Simulation summary

- InGa3P3Sb [R3m], -0.5% biaxial strain in the (0001) plane: DFT-LDA V/N 22.8 Å³ per atom
- VZn3 [P63/mmc]: HSE06 hybrid DFT (remark: doubtful: it includes the strain energy of another functional's geometry) formation energy from the elements -0.03 eV/atom
- rhombohedral Cd₃MgS₂Se₂ [R3m, #160], P = 1.5 GPa: PET-OMat-S (machine-learned potential) V/N 26.4 Å³ per atom
- rhombohedral O₈Sr₃TaV [R3m, #160], same cell size and shape as Sr₃VAsO₈: r2SCAN meta-GGA (remark: without LO-TO splitting) top zone-centre optical mode 963 1/cm
- Hg2SnSiAs4 [I-42m]: HSE12s density of states within about 0.2 eV of the Fermi energy 0.018 states/eV per atom
- monoclinic CsIr₃Rb₂S₆ [Cm, #8]: MACE-MPA-0 (machine-learned potential) V/N 22.4 Å³ per atom
- hexagonal Ga₂In₆Mn [P-62m, #189]: DFT-LDA density of states within about 0.2 eV of the Fermi energy 0.568 states/eV per atom, largest atomic spin magnetic moment 3.887 μB
- Hf2LiGa [Fm-3m], on the lattice of Hf2CuGa: DFT (PBEsol) density of states within about 0.2 eV of the Fermi energy 0.464 states/eV per atom, average band velocity magnitude at EF 3.506 10⁵ m/s, Drude plasma energy ħω_p averaged over directions 3.462 eV, direction-averaged ρλ 18.17 10⁻¹⁶ Ω m²